Simulation summary

Task: estimate the transition-state theory on RPBE with PBEsol's prefactor result for a single Rh adatom at a B step (with a triangular microfacet), with Mg in every second site of its edge, of Rh(111) (remark: the same calculation in r2SCAN+rVV10 missed its lab check on barriers; the adatom is metastable, as it's lower once it enters or rearranges the surface; the added element's arrangement is assumed).
Answer: rate per path of hopping along the step's foot (25 °C) 1.9 s⁻¹, rate per path of hopping along the step's foot (100 °C) 510 s⁻¹, rate per path of hopping along the step's foot (250 °C) 300000 s⁻¹ and rate per path of hopping along the step's foot (400 °C) 1e+07 s⁻¹

Q: What does transition-state theory on r2SCAN+rVV10 give for a single Cu adatom at a B-type step on Cu(111) with Mg in every other edge site (remark: this method missed its lab check on barriers; the adatom is metastable, as it's lower once it enters or rearranges the surface; the added element's arrangement is assumed)?
A: The rate per path of hopping along the step's foot (25 °C) is 96000 s⁻¹, the rate per path of hopping along the step's foot (100 °C) is 3e+06 s⁻¹, the rate per path of hopping along the step's foot (250 °C) is 1.5e+08 s⁻¹ and the rate per path of hopping along the step's foot (400 °C) is 1.3e+09 s⁻¹.